DFT results

Q: What does PET-MAD-S 1.6 (machine-learned potential) give for Ti<sub>6</sub>PtGa [No. 200]?
A: The aggregate compressional wave velocity V<sub>P</sub> is 5.247 km s⁻¹, the isotropic aggregate V<sub>S</sub> is 2.677 km s⁻¹ and the Θ<sub>D</sub> (elastic) is 354.6 K.

Q: What does SevenNet-0 (machine-learned potential) give for Ga2Al3P4As [Imm2] (-2.4% biaxial strain in the (010) plane)?
A: The atomic volume is 20.8 Å³ per atom.

Task: estimate the optB88-vdW result for RuSn<sub>2</sub> [No. 140] (+1.6% biaxial strain parallel to (100)).
Answer: mean density of states in a window of roughly ±0.2 eV centred on E<sub>F</sub> 0.638 states/eV per atom

Q: What does HSE06 hybrid DFT give for Cs<sub>3</sub>NaMoWO<sub>8</sub> [No. 156] (+1% (0001) biaxial strain, out-of-plane dimension fixed)?
A: The theoretical direct band gap is 6.248 eV.

Q: What does r2SCAN+rVV10 give for Sn<sub>4</sub>SeTe<sub>7</sub> [No. 8]?
A: The mass per unit volume is 6.179 g/cm^3, the ⟨d<sub>NN</sub>⟩ is 2.842 Å, the unit-cell parameter a is 26.32 Å, the lattice constant b is 4.296 Å, the lattice constant c is 7.088 Å and the β (conventional cell) is 103.9 deg.

Q: What does r2SCAN+rVV10 give for ZrW<sub>2</sub>S<sub>5</sub>Se [No. 8]?
A: The mass per unit volume is 6.354 g/cm^3, the ⟨d<sub>NN</sub>⟩ is 2.455 Å, the unit-cell parameter a is 13.52 Å, the lattice constant b is 3.341 Å, the lattice constant c is 8.603 Å and the β (conventional cell) is 110.2 deg.

Q: What does B3PW91 give for K2NiF4-type Ca2SiO4 [I4/mmm] (+3% shear strain between [001] and [100])?
A: The theoretical band gap is 6.43 eV.

Task: estimate the r2SCAN meta-GGA result for TiO2-II [Pbcn] (+1.2% uniaxial strain along [010]).
Answer: distance from titanium to the furthest atom in its first coordination sphere 2.111 Å and average Poisson strain -0.353 %

Q: What does HSE06 hybrid DFT give for GeS<sub>2</sub> [No. 122] (remark: without LO-TO splitting)?
A: The highest Γ-point phonon frequency is 411 cm⁻¹.

Task: estimate the r2SCAN meta-GGA result for Li<sub>3</sub>CuAg<sub>2</sub>At<sub>6</sub> [No. 157].
Answer: CBM effective mass 0.16 m_0

Q: What does LAK give for HfZrGeN [No. 187]?
A: The mean density of states in a window of roughly ±0.2 eV centred on E<sub>F</sub> is 0.358 states/eV per atom.

Task: estimate the HSE06 hybrid DFT result for BaSrBiAsO<sub>6</sub> [No. 146].
Answer: mass per unit volume 7.179 g/cm^3, ⟨d<sub>NN</sub>⟩ 2.058 Å, unit-cell parameter a 5.862 Å, lattice constant c 14.10 Å and mean bond length between the As site and its 6 nearest neighbours 1.854 Å

Q: What does DFT (PBEsol) give for BaSb [No. 12]?
A: The formation energy from the elements is -0.97 eV atom⁻¹.

Q: What does DFT (PBEsol) give for NbTaMo<sub>4</sub> [No. 156]?
A: The min. optical phonon freq. at Γ (imag. as negative) is 163.9 cm⁻¹, the 300 K lattice-scattering resistivity in the basal plane is 4.519 μΩ cm, the c-axis electron-phonon resistivity at room temperature is 5.435 μΩ cm, the electron-phonon mass enhancement parameter λ is 0.251 and the electron mean free path at room temperature is 17.72 nm.

Task: estimate the DFT (PBEsol) result for In<sub>2</sub>Al<sub>2</sub>PN<sub>3</sub> [No. 156].
Answer: mean density of states in a window of roughly ±0.2 eV centred on E<sub>F</sub> 0.071 states/eV per atom

Task: estimate the r2SCAN meta-GGA result for SrLu<sub>2</sub>S<sub>4</sub> [No. 227].
Answer: mass per unit volume 4.940 g/cm^3, ⟨d<sub>NN</sub>⟩ 2.720 Å, unit-cell parameter a 11.50 Å and mean bond length between the S site and its 4 nearest neighbours 2.731 Å
In the lab, SrLu2S4 (CaFe2O4 type, Pnma) shows a density of 5.84 g/cm³ (X-ray density).